Task: estimate the r²SCAN result for Y3MnNi8 in R3m.
Answer: average energy of a set of vacancies 0.95 eV

Task: estimate the r²SCAN result for a (210)-oriented surface of C1b MnCoSb.
Answer: work function 4.42 eV

Task: estimate the r²SCAN result for Zn2Ni9O13 in C2/m (remark: the magnetic order is undecided).
Answer: largest atom-resolved magnetic moment 1.60 μB, Js 0.00 T, unsigned degree of spin polarisation at EF 0.00 % and ferromagnetic stabilization energy relative to the lowest competing magnetic order -56 meV per magnetic atom

Q: What does r²SCAN give for ordered BeGe0.5Si0.5N2 in I-4?
A: The volumetric mass density is 4.15 g cm⁻³, the E_hull (compound itself excluded from the hull) is 7 meV atom⁻¹ and the E_coh is 5.49 eV/atom.

Task: estimate the r²SCAN+rVV10 result for CaTi2Ir2 in I4/mmm.
Answer: volume per atom 19.2 A^3/atom

Task: estimate the r²SCAN result for Ti2PtSi2 in P4/mbm.
Answer: volumetric mass density 7.84 g cm⁻³, E_hull (compound itself excluded from the hull) 21 meV atom⁻¹, E_coh 5.80 eV/atom and DOS at EF 0.59 per eV per atom

Q: What does HSE give for Be2SnGeP4 in I-4?
A: The net magnetization is 0.00 Bohr magnetons per atom.

Q: What does HSE give for perovskite CaTaO2N?
A: The ΔHf is -2.44 eV/atom.